Formula & Space group & Method & Atomic volume [Å3/atom] \\
\hline
In$_{14}$HgGe$_6$S$_{28}$ & P-1, triclinic & r²SCANh & 23.1 \\
intermetallic Mn$_2$Co$_5$Ir$_9$ & P-6m2, hexagonal & r²SCAN & 13.2 \\